- Ni3Sb (Pm-3m): r²SCAN Fermi-level density of states 0.83 per eV per atom
- Zr3Cu4Si4 (Immm): r²SCAN Fermi-level density of states 0.44 per eV per atom